Computed values

Ge3As2Te6 (P63mc) by rev-vdW-DF2 -> ρ 6.17 g/cc, density of states at the Fermi energy 0.014 per eV per atom; vs measured: Ge3As2Te6 (trigonal, R-3m): density 6.29 g/cm³ (X-ray density)
Y2Ir2Zn (Immm) by revTPSS -> ρ 10.62 g/cc, density of states at the Fermi energy 0.48 per eV per atom
intermetallic Ti2VOs3 (P-3m1) by r²SCAN -> ρ 13.95 g/cc, energy relative to competing phases 27 meV/atom, cohesive energy (E_coh) 7.02 eV atom⁻¹, density of states at the Fermi energy 0.56 per eV per atom
NaGdMg2Mo6O16 (P3m1) by r2SCAN+U -> ρ 5.78 g/cc, energy relative to competing phases 115 meV/atom
intermetallic NiPd5 (P4/mmm) by r²SCAN -> ρ 11.44 g/cc, energy relative to competing phases 1 meV/atom, cohesive energy (E_coh) 4.21 eV atom⁻¹, density of states at the Fermi energy 0.97 per eV per atom
intermetallic YPt4Au4 (I4/mmm) by r²SCAN -> ρ 17.78 g/cc, energy relative to competing phases 141 meV/atom, cohesive energy (E_coh) 4.88 eV atom⁻¹, density of states at the Fermi energy 0.34 per eV per atom
cadmium tin selenide (CdSn3Se7) (R-3) by r2SCAN+rVV10 -> ρ 5.81 g/cc, cohesive energy (E_coh) 3.25 eV atom⁻¹
intermetallic ZrVIr (Amm2) by r²SCAN -> ρ 11.18 g/cc, energy relative to competing phases 77 meV/atom, cohesive energy (E_coh) 6.48 eV atom⁻¹, density of states at the Fermi energy 0.59 per eV per atom
ZnIn2GeN4 (I-4) by r²SCAN -> ρ 6.60 g/cc, energy relative to competing phases 35 meV/atom, cohesive energy (E_coh) 3.85 eV atom⁻¹
AuWSbO6 (P42/mnm) by r2SCAN+U -> ρ 8.25 g/cc, energy relative to competing phases 52 meV/atom
Cs2GeSb2 (Ibam) by r²SCAN -> ρ 4.32 g/cc, energy relative to competing phases 28 meV/atom, cohesive energy (E_coh) 2.53 eV atom⁻¹
Sn2GeO4 (P42/mbc) by r²SCAN -> ρ 6.03 g/cc, energy relative to competing phases 61 meV/atom, cohesive energy (E_coh) 4.65 eV atom⁻¹
intermetallic K3Au (Cmce) by r2SCAN+rVV10 -> ρ 2.75 g/cc, energy relative to competing phases 40 meV/atom, cohesive energy (E_coh) 1.75 eV atom⁻¹, density of states at the Fermi energy 0.37 per eV per atom
cesium copper aluminum silicide (Cs2CuAl4Si2) (I4/mmm) by r2SCAN+rVV10 -> ρ 3.86 g/cc, energy relative to competing phases 14 meV/atom, cohesive energy (E_coh) 3.51 eV atom⁻¹, density of states at the Fermi energy 0.23 per eV per atom
intermetallic LaPd5 (P6/mmm) by GGA-PBEsol -> ρ 10.35 g/cc, energy relative to competing phases -22 meV/atom, density of states at the Fermi energy 0.98 per eV per atom
titanium tungsten oxide (Ti3W2O12) (C2/m) by r2SCAN+U -> ρ 5.43 g/cc, energy relative to competing phases 25 meV/atom
Mo16Ga5Al7B16 (Cmm2) by r²SCAN -> ρ 7.42 g/cc, energy relative to competing phases 89 meV/atom, cohesive energy (E_coh) 5.54 eV atom⁻¹, density of states at the Fermi energy 0.31 per eV per atom
scandium zirconium sulfide (Sc2Zr3S9) (R-3m) by r2SCAN+rVV10 -> ρ 3.46 g/cc, energy relative to competing phases 24 meV/atom, cohesive energy (E_coh) 5.77 eV atom⁻¹
Cd3(SH)S2Cl (Pm) by r2SCAN+rVV10 -> ρ 4.16 g/cc, energy relative to competing phases 35 meV/atom, cohesive energy (E_coh) 2.86 eV atom⁻¹
CrB2O6 (P21) by r2SCAN+rVV10 -> ρ 2.90 g/cc, energy relative to competing phases 91 meV/atom, cohesive energy (E_coh) 5.82 eV atom⁻¹
MgBe3Po2Te2 (P3m1) by r2SCAN+rVV10 -> ρ 5.96 g/cc, energy relative to competing phases 84 meV/atom, cohesive energy (E_coh) 3.28 eV atom⁻¹
Ta2Pt3Se4S4 (Pbam) by r2SCAN+rVV10 -> ρ 8.54 g/cc, energy relative to competing phases -17 meV/atom, cohesive energy (E_coh) 5.28 eV atom⁻¹
W24N47H (C2) by r2SCANh -> ρ 5.84 g/cc
nickel platinum silicide (NiPtSi2) (Pmn21) by r²SCAN -> ρ 9.45 g/cc, energy relative to competing phases 21 meV/atom, density of states at the Fermi energy 0.26 per eV per atom